DFT results

amorphous InGaZnO<sub>4</sub> with a low mass density of 4.75 g cm⁻³, Ga atom (bonded to 4 O at 1.82 to 1.88 Å), defect-free, quenched sample 5
functional: HSE06 on r2SCAN geometries
remark: such values missed their lab check; a learned potential made the glass
NQCC C_Q for Ga-71: 15.4 MHz